Calculated properties

With LAK ΔSCF on r2SCAN geometries, we obtain for a Ta atom (bonded to 2 O at 1.91 to 2.06 Å and 4 N at 2.07 to 2.36 Å; 0.7 Å outside the electrode's outer plane) in a stack of amorphous HfO2 layer between (001)-oriented TaN electrodes with an additional 4.8 oxygen atoms per square nanometre (remark: atoms' shifts narrowly missed their lab check; one small model of the interface; the stack has a lower, rebuilt form) a ΔBE (Ta 4f, Fermi-referenced solid minus vacuum-referenced TaF5 gas) of -10.37 eV and a Ta 4f core-level shift relative to the mean binding energy inside the electrode of 1.40 eV.